First-principles data

Task: estimate the GGA-PBEsol result for the (112̄0) surface of Pb1 S2 Ta1 [P6₃/mmc] (d_slab = 8.4 Å) (remark: doubtful: it includes the strain energy of another functional's geometry).
Answer: surface energy 1.3 J/m²